When the (1 0 0) ZnRh₂Nb surface in I4/mmm (6.1 Å film) is calculated with r2SCAN+D3(BJ)-ATM, the work function Φ is 4.49 eV.
We ran SevenNet-0 (machine-learned potential) on the (1 1 0) PdCo₂Sc₃ surface in P4/mmm (4.4 Å film) and found that its surface energy γ is 1.10 J/m².
We ran HISS on the (110) surface of Al2SiTe in I-42d (14.7 Å film) and found that its electron affinity is 4.30 eV.
When the (1 0 0) Ni₂ScP₂ surface in I4/mmm (7.4 Å film) is calculated with mTASK, the work function Φ is 3.69 eV.
When a neutral Mg vacancy in MgGe2I6 in P-1 (36-atom cell, from the pure elements) is calculated with rVV10, the E_form is 3.99 eV.
When a neutral vacancy on the In sublattice (next to 12 Rh) in In₃Rh₇ in P-1 (30-atom cell) is calculated with PBEsol, the electronic density of states near the Fermi level (within about 0.4 eV) is 1.186 states/eV per atom.
When half-Heusler RuZrSb is calculated with HSE06, the electronic density of states near the Fermi level (within about 0.4 eV) is 0.958 states/eV per atom.
When a (110)-oriented film of AgYMg₂ (about 7 Å thick, with Cd for the outermost Mg) is calculated with HSE06, the work function Φ is 3.63 eV.
We ran HISS on a (10-10)-oriented film of Ni₅Mn (about 7 Å thick ({11-20} on the underlying hexagonal axes), with Pd for the outermost Ni) and found that its net spin moment is 1.19 μB per atom.
We ran PBEsol on the (1 1 0) Ni₃PdB₂ surface in Fmm2 (3.7 Å film) (remark: doubtful: the cells may differ in a second way, such as a distortion that only some of them made, so their differences needn't come from the stated change) and found that its electronic density of states near the Fermi level (within about 0.2 eV) is 0.709 states/eV per atom.
When the (1 0 0) In₅Rh₂ surface in C2/m (13.2 Å film) is calculated with r2SCAN, the theoretical bandgap is 0.00 eV.
When Ge at the Ti position in NiAs-type titanium(II) selenide (1 in 18) is calculated with GAM (remark: doubtful: it relaxed to a cell whose proportions differ from the given one's by over 8%), the substitutional energy is 2.70 eV.
When Ti₂NbHfC₄ in Cm is calculated with HSE06, the electronic density of states near the Fermi level (within about 0.2 eV) is 0.173 states/eV per atom.
When a neutral P antisite on the As site (site 1 of 3) in Al₇P₂As₅ in Imm2 (28-atom cell, from the pure elements) is calculated with PBEsol, the E_form is -0.27 eV.
When the (0 1 0) CuScBaSe₃ surface in P2₁/m (6.0 Å film) is calculated with PBEsol, the ionization potential is 4.35 eV.
We ran PBEsol on Li₃NaFr₂P₂ in Pm and found that its mass per unit volume is 4.296 g cm⁻³, its average nearest-neighbor distance ⟨dNN⟩ is 2.793 Å, its lattice parameter a is 6.784 Å, its b-axis length is 4.491 Å, its unit cell dimension c is 7.001 Å and its β (conventional cell) is 90.55 degrees.
We ran r2SCAN+rVV10 on the (10-10) surface of CaSn2Te3 in P-3m1 (3.9 Å film) and found that its electron affinity is 4.14 eV.
When CuPt₂Ni₃Co₄ in Cm is calculated with EAM (force field), the volume is 11.5 Å³/atom.
We ran SevenNet-0 (machine-learned potential) on Zn₅MnHf₆ in Immm and found that its volume is 17.7 Å³/atom.
When the (1 0 0) chromium monoboride surface in Cmcm (5.8 Å film) is calculated with PBEsol, the surface energy γ is 4.58 J/m².
When Cs3H2F in P-3m1 is calculated with HSE06, the theoretical largest energy gap near the Fermi level is 3.817 eV and the theoretical HOMO-LUMO gap is 3.817 eV.
We ran HISS on Zr substituting for La in LaPdSn in Pnma (1 in 8) and found that its electronic density of states near the Fermi level (within about 0.4 eV) is 0.478 states/eV per atom.
We ran PBEsol on Zn₂Cd₃Mg₃O₈ in C2/m and found that its theoretical largest energy gap near the Fermi level is 1.077 eV and its theoretical HOMO-LUMO gap is 1.077 eV.
We ran r2SCAN on a (100)-oriented film of magnesium tin nitride (about 9 Å thick ({10-10} on the underlying hexagonal axes)) and found that its theoretical minimum direct band gap is 0.572 eV.
When the (11-20) surface of NaLi2LaP2 in P-3m1 (6.4 Å film) is calculated with optB88-vdW, the electron affinity is 2.89 eV.
When AuAgCaGeS₂Se₂ in C2 is calculated with r2SCAN, the theoretical bandgap is 1.00 eV.
We ran r2SCAN+SOC on a neutral Cd vacancy (site 4 of 5) in Cd5Zn3Se8 in Cm (32-atom cell, from the pure elements) (remark: doubtful: it includes the strain energy of another functional's geometry) and found that its E_form is 3.50 eV.
We ran PBEsol on K3NbO2Se2 in Fmm2 and found that its E_f is -1.69 eV per atom.
When NbTi₂CN₂ in I4mm is calculated with r2SCAN+D3(BJ)-ATM, the electronic density of states near the Fermi level (within about 0.2 eV) is 0.311 states/eV per atom.
When Ti12Cu3Ni in I4/mmm is calculated with PET-OMat-S (machine-learned potential), the E_f is -0.10 eV per atom.
We ran r2SCAN on Mo substituting for In (6-fold site) in Pt2In3 in P-3m1 (1 in 18) and found that its electronic density of states near the Fermi level (within about 0.4 eV) is 0.292 states/eV per atom, its spin polarization around the Fermi energy is 11.42 %, its total spin moment ms of the cell is 3.122 Bohr magnetons and its maximum atom-resolved spin moment is 2.482 Bohr magnetons.
We ran r2SCAN on YRhZn in P-62m and found that its volume is 18.7 Å³/atom.